DFT results

crystal, symmetry, case, theory, remark, result
Sc3Zr2Bi3, "P63/mcm, #193", (0001) surface plane, r2SCAN+rVV10, -, E_vac − E_F 3.2 eV
ThSiS4, I41/a, -, GGA-PBEsol, -, volume 21 Å³/atom
HgZn15Ga2Al2S16Cl12, P-4, (001) surface, r2SCAN+rVV10, -, VBM depth below vacuum (semi-local functional) 8.52 eV; electron affinity E_ea calculated with a semilocal XC functional 6.37 eV
RbYHf2O6, "P21/c, #14", -, r²SCAN, -, shear modulus 53 GPa; Young modulus 137 GPa
Zr3Al2Si, "Cmcm, #63", -, r²SCAN, -, ρ_calc 5.12 g cm⁻³; E_compound − E_competing phases 36 meV per atom; E_coh per atom 5.50 eV per atom; density of states at the Fermi level 0.55 per eV per atom
ZrReN3, Cmcm, -, r²SCAN, -, volume 10 Å³/atom
CsBa7Cu4(AsO4)7(SO4), "Pm, #6", -, r2SCAN+U, -, maximum local magnetic moment 0.70 μ_B; spontaneous magnetization 0.00 T; E(lowest non-FM order) − E(FM) -9.8 meV per magnetic atom
chalcopyrite ZnSnAs2, "I-42d, #122", (110) surface plane, r²SCAN, "on (110), O next to Sn, H to As", r2SCAN E_act for surface dissociation of H2O (gas-phase initial state) 0.01 eV; dissociation barrier of adsorbed H2O (r2SCAN) 0.81 eV; E_TS for H2O dissociation in r2SCAN 0.01 eV; final-state energy for H2O dissociation onto adjacent sites (r2SCAN) -0.77 eV